Task: estimate the optB88-vdW result for Bi substituting for Mo in WMoS4 (space group P-3m1) (1 in 8).
Answer: max. atomic spin moment ms 0.205 Bohr magnetons

Q: What does DFT-LDA give for the (10-10) surface of LiMg2 (space group R32) (6.3 Å film)?
A: The WF is 2.83 eV.